Simulation summary

| compound | symmetry | case | method | remark | result |
|---|---|---|---|---|---|
| PrAuGe | P63mc | electrons | hybrid DFT (HSE06) | - | Seebeck coefficient (1e+18 cm⁻³ doping, 300 K) -10 μV/K; Seebeck coefficient (1e+19 cm⁻³ doping, 300 K) -10 μV/K; Seebeck coefficient (1e+20 cm⁻³ doping, 300 K) -11 μV/K; Seebeck coefficient (1e+21 cm⁻³ doping, 300 K) -18 μV/K |
| Ca2GeSiN4 | I-4, tetragonal | p-type carriers | HSE06 + SOC | - | Seebeck coefficient (1e+18 cm⁻³ doping, 300 K) 657 μV/K; Seebeck coefficient (1e+19 cm⁻³ doping, 300 K) 461 μV/K; Seebeck coefficient (1e+20 cm⁻³ doping, 300 K) 277 μV/K; Seebeck coefficient (1e+21 cm⁻³ doping, 300 K) 142 μV/K |
| HfTi2Ni2Pd2As4 | Pm, monoclinic | p-type carriers | r2SCAN + SOC | The undoped crystal's own electrons and holes change the coefficient by 10 μV/K or more up to 10²⁰ per cm³ at 300 K, up to 10²¹ at 600 K and up to 10²¹ at 900 K, and the second set's often at heavier doping and lower temperature too. Those values, of which some even have their sign reversed, hang on the overlap, and on giving electrons and holes the same relaxation time. r2SCAN can close a real gap. HSE06 gives these bands no gap | Seebeck coefficient (1e+18 cm⁻³ doping, 300 K) -6 μV/K; Seebeck coefficient (1e+19 cm⁻³ doping, 300 K) -4 μV/K; Seebeck coefficient (1e+20 cm⁻³ doping, 300 K) 13 μV/K; Seebeck coefficient (1e+21 cm⁻³ doping, 300 K) 50 μV/K |
| hilgardite-1A (Ca2B5O9Cl·H2O) | - | conduction electrons | HSE06 + SOC | - | Seebeck coefficient (1e+18 cm⁻³ doping, 300 K) -422 μV/K; Seebeck coefficient (1e+19 cm⁻³ doping, 300 K) -230 μV/K; Seebeck coefficient (1e+20 cm⁻³ doping, 300 K) -78 μV/K |
| BaSrBi2O6 | P21, monoclinic | p-type carriers | r2SCAN + SOC | The undoped crystal's own electrons and holes change the coefficient by 10 μV/K or more up to 10¹⁸ per cm³ at 600 K and up to 10¹⁹ at 900 K, and the second set's often at heavier doping and lower temperature too. Those values, of which some even have their sign reversed, hang on the gap, and on giving electrons and holes the same relaxation time. r2SCAN usually makes a gap too narrow. HSE06 gives these bands a gap of 1.00 eV | Seebeck coefficient (1e+18 cm⁻³ doping, 300 K) 645 μV/K; Seebeck coefficient (1e+19 cm⁻³ doping, 300 K) 446 μV/K; Seebeck coefficient (1e+20 cm⁻³ doping, 300 K) 249 μV/K; Seebeck coefficient (1e+21 cm⁻³ doping, 300 K) 78 μV/K |
| Ag2CuPTe4 | I-4, tetragonal | conduction electrons | HSE06 + SOC | - | Seebeck coefficient (1e+18 cm⁻³ doping, 300 K) -434 μV/K; Seebeck coefficient (1e+19 cm⁻³ doping, 300 K) -240 μV/K; Seebeck coefficient (1e+20 cm⁻³ doping, 300 K) -87 μV/K; Seebeck coefficient (1e+21 cm⁻³ doping, 300 K) -35 μV/K |
| Zn4P6N12Se | I-43m, cubic | p-type carriers | r2SCAN + SOC | - | Seebeck coefficient (1e+18 cm⁻³ doping, 300 K) 762 μV/K; Seebeck coefficient (1e+19 cm⁻³ doping, 300 K) 564 μV/K; Seebeck coefficient (1e+20 cm⁻³ doping, 300 K) 366 μV/K; Seebeck coefficient (1e+21 cm⁻³ doping, 300 K) 172 μV/K |
| α-hexacelsian (BaAl2Si2O8) | - | p-type carriers | HSE06 + SOC | The holes are so heavy that they may hop rather than move in bands, which the calculation assumes | Seebeck coefficient (1e+18 cm⁻³ doping, 300 K) 792 μV/K; Seebeck coefficient (1e+19 cm⁻³ doping, 300 K) 594 μV/K; Seebeck coefficient (1e+20 cm⁻³ doping, 300 K) 396 μV/K; Seebeck coefficient (1e+21 cm⁻³ doping, 300 K) 202 μV/K |
| cubic SnTe | - | p-type carriers | r2SCAN + SOC | The undoped crystal's own electrons and holes change the coefficient by 10 μV/K or more up to 10¹⁸ per cm³ at 300 K, up to 10¹⁹ at 600 K and up to 10²⁰ at 900 K, and the second set's often at heavier doping and lower temperature too. Those values hang on the gap, and on giving electrons and holes the same relaxation time. r2SCAN usually makes a gap too narrow. HSE06 gives these bands a gap of 0.06 eV | Seebeck coefficient (1e+18 cm⁻³ doping, 300 K) 239 μV/K; Seebeck coefficient (1e+19 cm⁻³ doping, 300 K) 125 μV/K; Seebeck coefficient (1e+20 cm⁻³ doping, 300 K) 75 μV/K; Seebeck coefficient (1e+21 cm⁻³ doping, 300 K) 32 μV/K |
| Ba3CdTa2O9 | P-3m1, trigonal | conduction electrons | HSE06 + SOC | - | Seebeck coefficient (1e+18 cm⁻³ doping, 300 K) -515 μV/K; Seebeck coefficient (1e+19 cm⁻³ doping, 300 K) -320 μV/K; Seebeck coefficient (1e+20 cm⁻³ doping, 300 K) -149 μV/K; Seebeck coefficient (1e+21 cm⁻³ doping, 300 K) -77 μV/K |
| Sc2Pt3Si2 | Pbam, orthorhombic | p-type carriers | r2SCAN + SOC | The undoped crystal's own electrons and holes change the coefficient by 10 μV/K or more up to 10²¹ per cm³ at 300 K, up to 10²¹ at 600 K and up to 10²¹ at 900 K, and the second set's often at heavier doping and lower temperature too. Those values hang on the overlap, and on giving electrons and holes the same relaxation time. HSE06 gives these bands no gap | Seebeck coefficient (1e+18 cm⁻³ doping, 300 K) 10 μV/K; Seebeck coefficient (1e+19 cm⁻³ doping, 300 K) 10 μV/K; Seebeck coefficient (1e+20 cm⁻³ doping, 300 K) 10 μV/K; Seebeck coefficient (1e+21 cm⁻³ doping, 300 K) 7 μV/K |
| LaNbO3(TeO3) | P-1, triclinic | p-type carriers | r2SCAN + SOC | The holes are so heavy that they may hop rather than move in bands, which the calculation assumes | Seebeck coefficient (1e+18 cm⁻³ doping, 300 K) 693 μV/K; Seebeck coefficient (1e+19 cm⁻³ doping, 300 K) 494 μV/K; Seebeck coefficient (1e+20 cm⁻³ doping, 300 K) 295 μV/K; Seebeck coefficient (1e+21 cm⁻³ doping, 300 K) 83 μV/K |